| Compound | Symmetry | Method | Density ρ [g/cm^3] | Signed distance to the hull of all other phases (positive above) [meV/atom] | Cohesive energy of the solid [eV atom⁻¹] |
|---|---|---|---|---|---|
| Ag7MgAl7RuF32 | P1 | r²SCAN | 4.72 | 50 | 4.61 |